First-principles data

| crystal | system | method | remark | change in E_ads with respect to the pristine surface (positive = less strongly bound) [eV] |
|---|---|---|---|---|
| Rh(CH2CHCHCH2)Cp adsorbed on Rh(211) precovered with 7.3 CO per nm² | slab area 1.78 × 10⁻¹⁴ cm² per cell | r²SCAN+rVV10//rev-vdW-DF2 | the same calculation in rev-vdW-DF2 missed its lab check on clean surfaces; the slab's lower magnetic state isn't used; it binds differently on the clean surface | 0.76 |